Computed values

Q: What does r2SCAN+rVV10 give for Ag1 Ga1 P2 S6 (Pbca)?
A: The magnetic moment is 0.00 μB/atom.

Q: What does DFT-r2SCAN give for PaF5 (Cmc21)?
A: The volume is 17.1 Å³/atom.